Computed values

güggenite (Cu2MgO3); DFT-r2SCAN; average spin moment ms per Cu site including the moments it induces: 0.77 μB
Ba3Ga2Sb4 [C2/c]; r2SCAN+rVV10; occupied Sb 5s band center relative to the valence band maximum: -8.89 eV; 5p-projected electron count per Sb site in the occupied bands: 4.2; occupied Sb 5p band center relative to the valence band maximum: -1.94 eV
As1 Cs1 F6 Rb2 [P21/c, #14]; DFT-r2SCAN; volume: 20.9 Å^3/atom
Hf4Ir2In5 intermetallic [P2/m, #10]; DFT-r2SCAN; imaginary part of the interband dielectric function at 0.5 eV: 54; imaginary part of the interband dielectric function at 0.75 eV: 45; imaginary part of the interband dielectric function at 1 eV: 38; imaginary part of the interband dielectric function at 1.25 eV: 33; imaginary part of the interband dielectric function at 1.5 eV: 30; imaginary part of the interband dielectric function at 2 eV: 21